PBEsol predicts that antifluorite Na2Se (Fm-3m) (at 2 GPa) has a m_e* of 0.23 m_0.
PBEsol predicts that MgZnSe2 (R-3m) (+3.38% shear strain between [11-20] and [0001]) (remark: doubtful) has a m_e* of 0.34 m_0.